DFT results

* hexagonal manganese disilicide (MnSi₂) in P6₂22, #180, (0001) face, slab: large: learned potential, on a structure that it relaxed and DFT didn't COOH adsorption energy from a machine learning potential (structure relaxed with that potential, not DFT) -0.76 eV, HCOO adsorption energy from a machine learning potential (structure relaxed with that potential, not DFT) -1.65 eV, adsorption energy of COOH relative to that of HCOO from a machine-learned interatomic potential (geometry optimized with the potential, not with DFT) 0.89 eV
* orthorhombic As₂Ga₄Ni₅ in Immm, #71, (001) face, slab: large: learned potential, on a structure that it relaxed and DFT didn't COOH adsorption energy from a machine learning potential (structure relaxed with that potential, not DFT) 0.13 eV
* tetragonal B₂Co₅Ge in I4/mcm, #140, (112) face, slab: large: learned potential, on a structure that it relaxed and DFT didn't COOH adsorption energy from a machine learning potential (structure relaxed with that potential, not DFT) -1.37 eV, HCOO adsorption energy from a machine learning potential (structure relaxed with that potential, not DFT) -2.18 eV, adsorption energy of COOH relative to that of HCOO from a machine-learned interatomic potential (geometry optimized with the potential, not with DFT) 0.81 eV